DFT-PBE gives Cr3S4-type Ti2FeS4 [C2/m, no. 12] a density of states within about 0.2 eV of the Fermi level of 0.640 states/eV per atom, a spin polarisation near the Fermi level of -64.94 % and a largest spin moment on one atom of 2.440 μB.

DFT-PBE gives the (100) surface of Y2AlSi2 [Immm] (6.1 Å film) (remark: doubtful) a density of states within about 0.2 eV of the Fermi level of 0.702 states/eV per atom.

DFT-PBEsol gives the (101) surface of Th3Ge2 [P4/mbm, no. 127] (5.5 Å thick) a density of states within about 0.2 eV of the Fermi level of 1.255 states/eV per atom.

DFT-PBEsol predicts that the (10-10) surface of NiAs-type titanium monosulfide (5.5 Å thick) has a density of states within about 0.2 eV of the Fermi level of 0.636 states/eV per atom.